Calculated properties

TiSiC$_{2}$ (space group P3m1) (biaxial ε$_{∥}$ = +1.5%, (0001) plane) was studied in GGA-PBEsol (remark: doubtful), where its static dielectric constant equals 22.9. Within GGA-PBE, GeHfO$_{4}$ (space group Cmmm) is found to have a static dielectric constant of 22.0.